DFT results

OsAl in Pm-3m, Sn migration by the vacancy mechanism, on Os's site, paired with a vacancy of Os, rich limits set by the pure elements or spontaneous vacancies, ignoring other compounds by r2SCAN (remark: this method missed its lab check; an upper bound; diffusion in real samples may be far faster) -> diffusion activation energy at the equilibrium vacancy concentration under Os-rich conditions 4.32 eV, diffusion activation energy at the equilibrium vacancy concentration under Al-rich conditions 3.43 eV
Al3Ru2 in I4/mmm, molybdenum diffusing by the vacancy mechanism, Al-site species + V_Al pair, chemical-potential range cut off by elemental precipitation or spontaneous vacancies, stability against other compounds not imposed by RPBE on r²SCAN geometries (remark: the same calculation in r2SCAN missed its lab check; diffusion in real samples may be far faster) -> diffusion activation energy at the equilibrium vacancy concentration under Ru-rich conditions 2.51 eV, diffusion activation energy at the equilibrium vacancy concentration under Al-rich conditions 3.63 eV